We ran r2SCAN on an O atom (bonded to 2 Ga and 1 Zn; 2.35 Å from the defect) at an O vacancy holding one H (charge -1; as H on metal; the missing O was bonded to 1 In and 2 Ga; nearest metals Ga at 1.6 Å, In at 2.1 Å, Ga at 2.5 Å, Zn at 3.4 Å and In at 3.5 Å) in InGaZnO4 (amorphous, low density, 5.53 g/cm³) (remark: not checked against measurements; a learned potential made the glass; metals trap two of the electrons, and in HSE06 such forms are almost never as stable as charge +1; includes a lasting rearrangement of the glass; without the cell's charged background, about 0.2 eV higher per unit of positive charge; with the core hole its sign may differ) and found that its initial-state O 1s core-level binding energy shift relative to the O average in the defect-free film is -0.19 eV and its initial-state O 1s core-level shift (CLS) from the same atom's binding energy in the pristine structure is -0.33 eV.